Computed values

## RuAl [Pm-3m, cubic], chlorine trapped by the aluminum vacancy, Cl neighbouring 8 Ru and 6 Al, vacancy creation included, Cl from HCl precursor giving off H₂, Al removed to its elemental phase
r2SCAN meta-GGA results
remark: not checked against measurements
E_sol (no ZPE): 5.30 eV
heat of solution with zero-point correction: 5.29 eV

## single H_Si defect 1.5 Å beneath the Si-terminated CoSi₂(111) surface, H sits at the side of the vacancy, whose formation is included
rev-vdW-DF2 results
remark: this method missed its lab check on pure metals; the thin clean slab is slightly more stable with its upper planes slid; metastable, as the impurity lies lower away from the site
substitution energy (H taken from gaseous ½ H2, Si returned to solid Si): 2.24 eV
E_segr from a like site at 6.1 Å depth to this site (negative if exothermic): 0.10 eV

## one Mo atom on free-standing pristine graphene, at 6% biaxial tension
rev-vdW-DF2 on r²SCAN+rVV10 geometries results
remark: the same calculation in r2SCAN+rVV10 missed its lab check
maximum binding energy over all sites, relative to the free atom (positive = bound): 1.44 eV
saddle-point energy for permeation relative to the free atom: 2.29 eV

## tetragonal P42/nmc Hf₀.₅Zr₀.₅O₂ with Y substituting 6.25% of the cation sites and charge-compensating vacancies on 1.56% of the O sites, epitaxially strained to the (111) plane of the polar phase at -2% biaxial strain, in its own lowest-energy orientation, single Hf₁₅Zr₁₅Y₂O₆₃ SQS
r²SCAN+rVV10 results
remark: the tetragonal cell is distorted, and is tetragonal only on average
volume per cation: 33.47 Å³
mean in-plane stress (tensile positive): -2.0 GPa

## hydroxylated m-ZrO₂(-111) with 4.5 bridging OH/nm², reaction O-H* + HfCl4 → O-HfCl3* + HCl at a full inhibitor layer of butylphosphonic acid (bound by BuPO3H2 + OH* → PC4H10O3* + H2O; 4.5 per nm²), A = 1.33 nm² per cell
HSE06-D3(BJ)//r²SCAN+rVV10 results
remark: not checked against measurements; from a constrained structure, not a true saddle; the reference layer relaxed to a lower form
TS energy relative to separated reactants: 3.26 eV
reaction barrier from the adsorbed state: 4.68 eV
ΔE‡ shift of the TS level by the inhibitor (inhibited − uninhibited, best site on each): 6.07 eV

## bare W(110), bis(cyclopentadienyl)dihydridomolybdenum adsorbed on a full inhibitor layer of butanethiol (bound by BuSH → C4H9* + S* + ½ H2; 2.7 per nm²), less one molecule per cell,, 1.48 nm² cell, gas at 10 Pa
transition-state theory on r²SCAN+rVV10 results
remark: not checked against measurements; with estimated vibrations
log10 θ_mol,eq (fractional, non-reactive) at 250 °C: 0.0

## gas-phase dissociation Hf(OiPr)2 → Hf(OiPr) + OiPr
PBE0-D3(BJ)//ωB97X-D3(BJ) results
remark: not checked against measurements
BDE at 0 K: 5.07 eV

## Ta(HN(CH3)2)(N(CH3)2)2N adsorbed on N-terminated ε-TaN(10-11)
rev-vdW-DF2 results
nearest surface N distance from adsorbate Ta: 2.08 angstrom
shortest tantalum-tantalum bond from adsorbate to surface: 2.98 angstrom
nearest surface Ta distance from adsorbate N: 2.04 angstrom
maximum Ta-N bond length within the adsorbate: 2.23 angstrom
maximum C-N bond length within the adsorbate: 1.48 angstrom

## reaction Ir(MeCp)(cod)(g) + 14 NH3(g) → Ir(s) + 14 HCN(g) + 47/2 H2(g), cod: 1,5-cyclooctadiene
rev-vdW-DF2 results
remark: this method missed its lab check, putting depositions too far uphill
reaction energy (electronic): 30.16 eV
ΔG at 200 °C with each gas at 1 bar: 10.06 eV
ΔG at 300 °C with each gas at 1 bar: 7.01 eV
ΔG at 400 °C with each gas at 1 bar: 3.89 eV

## zinc- and zirconium-codoped wurtzite GaN, with 16.7% and 16.7% of cation sites occupied, respectively, zero external stress, random alloy modelled by one Ga₃₂Zn₈Zr₈N₄₈ SQS, no domain walls
HSE06 hybrid DFT results
remark: not checked against measurements
elastic constant C11: 295 GPa
elastic constant C12: 133 GPa
elastic constant C13: 112 GPa
elastic constant C33: 264 GPa
elastic constant C44: 80 GPa

## gaseous Rh(OAc)2⁺, singlet, cation of: bis(acetato)rhodium
ωB97X-D3(BJ) results
remark: a ground state's spin is unsure
charge on the Rh atom from Hirshfeld population analysis (HPA): 0.80 e
Hirshfeld charge on each acetato ligand: 0.10 e

## bare Mo(110) as against amorphous SiO₂ with 4.1 × 10¹⁴ OH/cm², initial uptake of MoO2Cl2 after the inhibitor (diethylamino)trimethylsilane (100 Pa; a full layer wherever it stays), p_precursor = 10 Pa
transition-state theory on optB88-vdW//r²SCAN+rVV10 (no better than guessing on published processes) results
remark: r2SCAN+rVV10 missed its lab check on sticking probabilities; first steps on ideal surfaces, not a film's selectivity; one patch of a glass that a learned potential made; the slab has a lower form; this approach missed its lab check on selectivity; uptake on Mo(110) is rough
log10 of the uptake rate ratio of Mo(110) to SiO₂ at 250 °C: 10.9

## IrAl [Pm-3m, cubic], [001](110) slip, ε_⊥ = −3% (tension positive), energies as enthalpies at the resulting constant normal stress
RPBE on r²SCAN geometries results
remark: not checked against measurements; the true top may lie between two points
unstable stacking fault energy γ_usf with in-plane relaxation also allowed: 1013 mJ/m²

## bare (0001) surface of α-Al₂O₃, N atom (in C2H6N; bonded to 2 C, and to Al of the surface) of reacted Ta(NMe2)5 (split into C8H24N4Ta (on Al and O) and C2H6N (on Al)), surface concentration Γ = 0.73 nm⁻²
r²SCAN ΔSCF on r²SCAN+rVV10 geometries results
remark: not checked against measurements; other products may be lower
core-level N 1s binding-energy shift (relative to N bonded to 2 C and Ta in gaseous Ta(NMe2)5, the mean over its unlike such atoms): -0.85 eV
initial-state part of the N 1s shift (relative to N bonded to 2 C and Ta in gaseous Ta(NMe2)5, the mean over its unlike such atoms): -0.68 eV
final-state (screening) part of the N 1s shift (relative to N bonded to 2 C and Ta in gaseous Ta(NMe2)5, the mean over its unlike such atoms): -0.17 eV

## B2 NiAl [Pm-3m, cubic], substitutional titanium on the aluminum site
r2SCAN meta-GGA results
remark: not checked against measurements
V_rel: 3.4 Å³
strain derivative of the formation energy under tensile biaxial strain in the (001) plane: -27 meV/%
formation energy change per unit tensile strain under [100] uniaxial stress: -8 meV/%

## the gas-phase abstraction IrH(CO)4 + H → Ir(CO)4 + H2
transition-state theory with Eckart tunneling on ωB97M-V//ωB97X-D3(BJ) results
remark: not checked against measurements; strong spin-orbit coupling is left out
base-10 logarithm of the limiting high-pressure rate constant k_∞ in cm³ molecule⁻¹ s⁻¹ at 100 °C: -11.3
base-10 logarithm of the limiting high-pressure rate constant k_∞ in cm³ molecule⁻¹ s⁻¹ at 200 °C: -11.1
base-10 logarithm of the limiting high-pressure rate constant k_∞ in cm³ molecule⁻¹ s⁻¹ at 300 °C: -10.9
base-10 logarithm of the limiting high-pressure rate constant k_∞ in cm³ molecule⁻¹ s⁻¹ at 400 °C: -10.7

## Ru(CH₂C(CH)CH₂) adspecies on (10-15)-oriented Ru
rev-vdW-DF2 results
shortest ruthenium-ruthenium bond from adsorbate to surface: 2.46 angstrom
nearest surface Ru distance from adsorbate C: 2.14 angstrom
Ru-C bond length of the adsorbed species: 2.04 angstrom
longest C–C bond in the adsorbed species: 1.46 angstrom

## 4H-SiC [P63mc], vacancy of C, 4H polytype, charge -2, on the C site with 4 Si at 1.89 Å
r2SCAN meta-GGA results
remark: the vacancy's electrons may be shared out unevenly
Bader charge on a single Si atom at 1.2 Å from the defect centre: 1.74 e
Bader charge on a single Si atom at 1.8 Å from the defect centre: 1.67 e
mean Bader charge per atom for 2 Si atoms lying 1.9 Å from the defect center: 1.64 e
4-atom average QTAIM charge for the lower-valued of 2 kinds of C site 3.0 Å from the defect centre: -2.68 e
average Bader charge of 2 C atoms 3.0 Å from the defect center (higher-valued of 2 types at that distance): -2.63 e
mean Bader charge per atom for 5 C atoms lying 3.2 Å from the defect center: -2.75 e

## reaction HCl* + O* → OH* + Cl* on Al-terminated θ-CuAl2(001)
harmonic transition-state theory on RPBE//rev-vdW-DF2 results
remark: no saddle, as the path falls straight to the products
log10 of the forward reaction rate per site in s⁻¹ at unit coverages and 200 °C: 11.4
log10 of the forward reaction rate per site in s⁻¹ at unit coverages and 300 °C: 11.5
log10 of the forward reaction rate per site in s⁻¹ at unit coverages and 400 °C: 11.6

## amorphous InGaZnO_x (In/Ga/Zn molar ratio 10/1/1), O atom (bonded to 3 In and 1 Ga at 1.89 to 2.33 Å), quenched, defect-free, sample ID 1
r²SCAN with semicore states results
remark: such values missed their lab check; a learned potential made the glass
C_Q (e²qQ/h) of ¹⁷O: -2.31 MHz

## H2 adsorbed on Mo(321) precovered with 10.8 O per nm², 1.11 nm² cell
r²SCAN+rVV10//rev-vdW-DF2 results
remark: the same calculation in rev-vdW-DF2 missed its lab check on clean surfaces; it may split as it lands; it binds differently on the clean surface
weakening of adsorption relative to the clean surface (positive if weaker): 0.21 eV

## nitrogen incorporated in place of oxygen in an amorphous InGaZnO₄ network quenched at 270 kelvin per picosecond, site: O, original neighbors: Zn 2.00 Å, Zn 2.00 Å, In 2.09 Å, Ga 2.26 Å, Fermi level: CBM, reference states: ½N₂ and ½O₂
r2SCAN meta-GGA results
remark: a learned potential made the glass; not checked against measurements, and a related check on crystals missed; one site in one model; includes a lasting rearrangement of the glass
formation energy at charge +1: 4.66 eV

## the gas-phase ion-pair formation e⁻ + GaCl2(OtBu) → GaCl2⁻ + OtBu⁺ (rearranged) + e⁻
PBE0-D3(BJ)//ωB97X-D3(BJ) results
remark: not checked against measurements
minimum energy thermochemically required for the reaction at 0 K: 6.48 eV

## tetragonal polymorph of HfO₂ (P42/nmc) with silicon replacing 3.12% of the host cations, cell and ions relaxed to zero stress, single Hf₃₁SiO₆₄ SQS cell
r²SCAN+rVV10 results
effective coordination number of Si: 4.0
mean bond length at Si sites: 1.675 angstrom
effective coordination number of Hf: 6.5
mean bond length at Hf sites: 2.130 angstrom
effective coordination number of O: 3.1
mean bond length at O sites: 2.102 angstrom